Calculated properties

* Ga-Zn-O in the amorphous phase (Ga:Zn at. ratio 2:1), O atom (bonded to 2 Ga and 1 Zn at 1.81 to 2.01 Å), no defects, quench #5: HSE06 on r2SCAN geometries (remark: such values missed their lab check; a learned potential made the glass) C_Q(¹⁷O) 5.58 MHz